| Crystal | Symmetry | Theory | Cell volume per atom [Å3/atom] |
|---|---|---|---|
| ordered CdSe0.6Te0.4 | I-4m2, tetragonal | PET-OMat-S (machine-learned potential) | 32.4 |